Simulation summary

thermal ALD of CuAl2 on Al-terminated θ-CuAl2(001) from [Cu(Me-amd)]2, then AlCl3, then H2, doses: 10 Pa for 2 s then 100 Pa for 10 s then 100 Pa for 10 s, with 5 s purges, Me-amd: N,N'-dimethylacetamidinate by a mean-field microkinetic model on r²SCAN+rVV10//rev-vdW-DF2 (worse than guessing on published processes) (remark: this model missed its lab check; growth from the precursor alone may be false; the precursor already loosens a ligand as it lands; the model has no sink for the precursor's carbon, so any that stays limits growth; saturation is unsure, as dense layers rebuild the surface; no growth of CuAl2, with solid C favoured; that may be false, as this functional puts deposition too far uphill; not yet steady) -> net Cu GPC at 300 °C 0.040 atoms/nm²
[Cu(iPr-amd)]2/O2 thermal ALD of Cu on Cu(111), doses: 10 Pa for 2 s then 100 Pa for 10 s, with 5 s purges, iPr-amd: N,N'-diisopropylacetamidinate by a mean-field microkinetic model on rev-vdW-DF2 (worse than guessing on published processes) (remark: this model missed its lab check; the growth of metal is probably false, as such processes give oxides; the precursor already loosens a ligand as it lands; the model has no sink for the precursor's carbon, so any that stays limits growth; saturation is unsure, as dense layers rebuild the surface; no growth of Cu, with solid CuO favoured; that may be false, as this functional puts deposition too far uphill) -> net Cu GPC at 100 °C 0.00 atoms/nm², net Cu GPC at 200 °C 0.00 atoms/nm²